r²SCAN predicts that H_i at the In core of the perfect 60° dislocation in InP (indium phosphide) in F-43m (Burgers vector 1/2⟨110⟩, line along ⟨110⟩, glide plane (111), core structure: glide set, with a 5/7 ring and a single period, one defect per 16.7 Å of line) (remark: not checked against measurements; includes the potential of a charged line, which depends on the cell) has an ε(+1/-1) − E<sub>VBM</sub>,bulk at the core of 0.57 eV.
r²SCAN gives Cu_Al at the As core of the 30° Shockley partial dislocation in AlAs (aluminum arsenide) in F-43m (Burgers vector 1/6⟨112⟩, line along ⟨110⟩, glide plane (111), core structure: glide set, with its core atoms paired along the line, one defect per 16.1 Å of line) (remark: not checked against measurements) a Fermi level above the bulk VBM at which the defect in the bulk changes between charge states +1 and 0 of 0.06 eV, a Fermi level above the bulk VBM at which the defect in the bulk changes between charge states 0 and -1 of 0.41 eV and a Fermi level above the bulk VBM at which the defect in the bulk changes between charge states -1 and -2 of 0.95 eV.
r²SCAN gives Zr on an interstitial site at the Shockley partial with a 90° angle between Burgers vector and dislocation line in Si in Fd-3m (Burgers vector 1/6⟨112⟩, line along ⟨110⟩, glide plane (111), core structure: glide set, with the single-period reconstruction, one defect per 15.4 Å of line) (remark: not checked against measurements) an ε(+2/+1) − E<sub>VBM</sub>,bulk at the core of 0.13 eV, an ε(+1/0) − E<sub>VBM</sub>,bulk at the core of 0.36 eV, a Fermi level above the bulk VBM at which the defect in the bulk changes between charge states +1 and 0 of 0.64 eV and a Fermi level above the bulk VBM at which the defect in the bulk changes between charge states 0 and -1 of 0.70 eV.
HSE06 on r²SCAN geometries predicts that W_Si at the C-core 90° Shockley partial in the basal plane of SiC in P6<sub>3</sub>mc (4H polytype, Burgers vector 1/3⟨1-100⟩, line along ⟨11-20⟩, glide plane (0001), core structure: glide set, with the double-period reconstruction, one defect per 12.3 Å of line) (remark: not checked against measurements) has a Fermi level above the bulk VBM at which the defect in the bulk changes between charge states 0 and -1 of 3.13 eV.
r²SCAN predicts that interstitial Li at the core of the 30° Shockley partial dislocation with As core atoms in GaAs (gallium arsenide) in F-43m (Burgers vector 1/6⟨112⟩, line along ⟨110⟩, glide plane (111), core structure: glide set, with its core atoms paired along the line, one defect per 16.0 Å of line) (remark: not checked against measurements; includes the potential of a charged line, which depends on the cell) has an ε(+1/-1) − E<sub>VBM</sub>,bulk at the core of 0.16 eV.